- orthorhombic Ag2Nb [Immm]: HSE06 hybrid DFT computed E_gap 0.0 eV
- monoclinic Cd2PbS3 [C2/c], fixed PbCd2Se3 cell: HSE06 hybrid DFT computed E_gap 1.4 eV
- orthorhombic Sc3SbIn2F14 [Imm2], at 20 GPa: r2SCAN meta-GGA computed E_gap 3.4 eV
- trigonal LuCaLiF6 [P3]: HSE06 hybrid DFT computed E_gap 10.3 eV
- cubic double perovskite strontium aluminum tantalate: DFT (PBEsol) computed E_gap 3.6 eV
- LiCuBi2Se4 [P2/m]: HSE06 hybrid DFT computed E_gap 0.8 eV
- Sr3PtIn3Sn2 [P-62m], +1% uniaxial strain along [0001]: mBEEF computed E_gap 0.0 eV
- trigonal Al4In2As5P [P3m1], fixed Ga2Al4As5P cell: evGW0@r2SCAN computed E_gap 1.7 eV
- monoclinic Au2Ni8Fe [C2/m]: r2SCAN-L computed E_gap 0.0 eV
- Rb2TeO2F4 [I4/m], -0.75% uniaxial strain along [100]: evGW@r2SCAN computed E_gap 8.5 eV
- spinel-type lithium molybdate: LC-ωPBE computed E_gap 11.2 eV
- rhombohedral Ga4In3SbAs6 [R3m], biaxially strained by -1% in the (0001) plane: DFT (PBEsol) computed E_gap 0.0 eV
- orthorhombic CBTS [I222], at 1 GPa: HSE06 hybrid DFT computed E_gap 1.9 eV; vs experiment: BaCu2SnS4 (P31) at ambient pressure: band gap 2.05 eV
- SnGe3 [P-4m2]: mBEEF computed E_gap 0.0 eV
- monoclinic Pt2MoSe5Te [Cm], +1.5% strain along [010], no Poisson relaxation: PBE0 computed E_gap 1.0 eV
- cubic Ag2YAl [Fm-3m]: HSE06 hybrid DFT computed E_gap 0.0 eV
- hexagonal Ni3TiSiGe [P-6m2], at 6 GPa: vdW-DF2 computed E_gap 0.0 eV
- monoclinic C10H6Ga2F4N4 [C2/m]: r2SCAN+rVV10 computed E_gap 4.0 eV
- trigonal MoTa2Se4Te2 [P3m1], biaxially strained by +4.5% in the (0001) plane: HSE12s+SOC computed E_gap 0.0 eV
- tetragonal IrCuLa2As2O2 [P-4m2]: BLYP computed E_gap 0.0 eV
- hexagonal TlY2CsTe4 [P-6m2], biaxially strained by -1.2% in the (0001) plane: HSE12 computed E_gap 1.9 eV
- Ge6SSe4Te [P3m1]: rSCAN computed E_gap 0.3 eV
- trigonal ordered Ga1.75Al0.25NP [P3m1]: HSE06 hybrid DFT computed E_gap 0.0 eV
- tetragonal PbInTe2 [P4/mmm]: HSE06 hybrid DFT computed E_gap 0.0 eV
- BeHg3S4 [P-43m]: r2SCAN meta-GGA computed E_gap 0.7 eV
- orthorhombic thallium lead trichloride [Pnma]: GW (G₀W₀@r2SCAN) computed E_gap 4.1 eV
- tetragonal GaAg2BSe4 [I-4]: HSE06 hybrid DFT computed E_gap 2.0 eV
- tetragonal Ni9CoPt2 [P4/mmm]: TM computed E_gap 0.0 eV
- triclinic MgP4O8 [P-1]: HSE06 hybrid DFT computed E_gap 2.0 eV
- monoclinic C6H8N8O8 [C2/m]: HSE06+D3 computed E_gap 1.8 eV
- rhombohedral Sn2NiAg5 [R3m]: HSE06 hybrid DFT computed E_gap 0.0 eV
- NbMoCr3C2 [Cm], -2% uniaxial strain along [001]: HSEsol computed E_gap 0.0 eV